When an O atom (bonded to 3 In and 1 Ga; 3.79 Å from the defect) at interstitial H (charge -1; as a hydroxyl; nearest metals Zn at 2.3 Å, Ga at 2.5 Å, Zn at 2.8 Å, Ga at 2.9 Å and Ga at 3.2 Å) in InGaZnO4 (amorphous) is calculated with DFT-r2SCAN (remark: such values missed their lab check; a learned potential made the glass; it may ionize in a larger cell; metals trap two of the electrons, and in HSE06 such forms are almost never as stable as charge +1; includes a lasting rearrangement of the glass; the sign means little, as η is near 1), the C_Q(¹⁷O) is -2.09 MHz and the ηQ is 0.99.